Computed values

BiCa2SbSe4F2 in Imma, #74 was studied in HSE06+D3(BJ) (remark: doubtful: it includes the strain energy of another functional's geometry), where its energy of mixing from CaBiSe2F and CaSbSe2F in the P4/nmm structure equals 5.149 meV/atom.
Within optB88-vdW, Ca4Bi3SbSe8F4 in I4mm (remark: doubtful: it includes the strain energy of another functional's geometry) is found to have an energy of mixing from CaBiSe2F and CaSbSe2F in the P4/nmm structure of 0.634 meV/atom.